DFT results

r2SCAN+rVV10 gives CrF5 (C2/c) a maximum atom-resolved spin moment of 0.883 μB.
r2SCAN predicts that triclinic Cd2 Cu1 O8 P2 (No. 2) has a maximum atom-resolved spin moment of 0.703 μB.